{"formula": "cubic sodium antimonide", "sg": "Fm-3m", "xc": "r²SCAN+rVV10", "electron DOS mass m_de [m_e]": 0.41, "effective density of states in the conduction band at 300 K [cm⁻³]": 6.6e+18, "energy separation between the two lowest conduction bands [eV]": 1.66, "hole effective mass m_h* [m_e]": 0.83, "m_dh* [m_e]": 4.1, "effective DOS N_v (T = 300 K) [cm⁻³]": 2e+20}